DFT results

- glassy InGaZnO<sub>4</sub>, O atom (bonded to 1 Ga and 3 Zn at 1.89 to 2.17 Å), non-defective cell, melt-quench realization 5: HSE06 on r²SCAN geometries (remark: such values missed their lab check; a learned potential made the glass) ¹⁷O quadrupole coupling C_Q (eQV_zz/h) 4.64 MHz